DFT results

YNbO4 (space group P2/c), neutral Nb vacancy, 24-atom cell, from the pure elements by MACE-MPA-0 (machine-learned potential) -> formation energy 16.20 eV
tetragonal Na$_4$MgTe$_2$Cl$_2$ (100) (space group I4/mmm, no. 139), film 5.9 angstroms in thickness by DFT-LDA (remark: doubtful: it includes the strain energy of another functional's geometry) -> surface energy 0.19 J/m²